DFT results

## reaction Rh(cyclo[CCH2CH2CHCHCH2CH2CH])(acac)* → Rh(acac)* + cyclo[CCH2CH2CHCHCH2CH2CH]* on Rh(211), acac: acetylacetonate
RPBE//rev-vdW-DF2 results
remark: this method puts whole depositions too far uphill
ΔE_rxn (species adsorbed separately): -0.62 eV

## the reaction Ir(cod)(Cp)* + H* → Ir(cod)* + CpH* on Ir(111), cod: 1,5-cyclooctadiene
rev-vdW-DF2 results
remark: this method puts whole depositions too far uphill
ΔE_rxn (species adsorbed separately): -2.54 eV

## bare W(110) slab, reaction Hf(NO3)4 → HfN4O12* (with its ring open) at a full inhibitor layer of butanethiol (bound by BuSH → C4H9* + S* + ½ H2; 2.7 per nm²), 1.48 nm² cell
rev-vdW-DF2//r²SCAN+rVV10 results
remark: not checked against measurements; a product has no bond to the surface, and might desorb; other bonds change too
adsorbed-product state energy with respect to the isolated reactants: -5.28 eV

## clean Si(001)-(2×1) terraces separated by rebonded SB steps, reaction GeH2(g) → GeH2* (addition to dangling bonds; the Ge atom bridges the two sites) at two neighbouring rebonded atoms at a step's foot (bare Si and bare Si), 4.73 nm² cell
rev-vdW-DF2//r²SCAN+rVV10 results
remark: not checked against measurements; a structure isn't fully relaxed; its electronic state is in doubt; the steps were kept buckled, though a level form with spins is lower in some methods
reaction energy relative to the separated reactants: -3.00 eV

## reaction Ru(C2H5)Cp(CO)* → Ru(C2H5)(Cp)* + CO* on Ru(0001)
RPBE//rev-vdW-DF2 results
remark: this method puts whole depositions too far uphill
ΔE_rxn (species adsorbed separately): -0.39 eV

## borophosphosilicate glass (BPSG) with 3 B and 2 P atoms per 14 Si atoms (Si28B6P4O75 cell), reaction P-O + NH3 → P-NH2 + H-O of one molecule with one P-O bond, mean over 3 typical bonds
r²SCAN+rVV10 results
remark: this method missed its lab check on reaction energies; the glass is a bond-switching model
energy change on reaction, starting from the free gas and the gas-free glass (negative when favoured): 0.00 eV

## bare Mo(110) slab, reaction RuCpEt(CO)2 → Ru(C5H5)Et(CO)* + CO* (RuCpEt(CO)2 = dicarbonyl(cyclopentadienyl)(ethyl)ruthenium), 1.12 nm² cell
rev-vdW-DF2//r²SCAN+rVV10 results
remark: not checked against measurements
adsorbed-product state energy with respect to the isolated reactants: -4.18 eV

## amorphous SiO2 with 4.1 OH per 100 Å² of surface, reaction O-H* + SiH3(NSi2H6) → O-SiH3* + disilazane, 1.45 nm² cell
r²SCAN+rVV10 results
remark: not checked against measurements; one patch of a glass that a learned potential made; the slab has a lower form
adsorbed-product state energy with respect to the isolated reactants: -1.02 eV
energy of the separated products relative to the separated reactants: -0.46 eV
ΔE_des (gaseous product): 0.57 eV